First-principles data

DFT-PBEsol gives CaMgPd2Si2 (P-3m1) (on the lattice of CaMgPd2Ga2) a resistivity times mean free path, ρλ (along c) of 26.77 10⁻¹⁶ Ω m².
DFT-PBEsol predicts that LuTiGe (P4/nmm) has a resistivity times mean free path, ρλ (along c) of 46.70 10⁻¹⁶ Ω m².